| crystal | space group | case | theory | result |
|---|---|---|---|---|
| La2Ir2Cu | Immm | - | r2SCAN | a-axis resistivity at 300 K 29 μΩ-cm; b-axis resistivity at 300 K 62 μΩ-cm; ρc(300 K) 50 μΩ-cm |
| mercury sulfide (HgS) | P63/m | free holes | HSE06 + spin-orbit coupling | S (300 K, doping 1e+18 cm⁻³) 410 μV K⁻¹; S (300 K, doping 1e+19 cm⁻³) 220 μV K⁻¹; S (300 K, doping 1e+20 cm⁻³) 80 μV K⁻¹; S (300 K, doping 1e+21 cm⁻³) 9 μV K⁻¹ |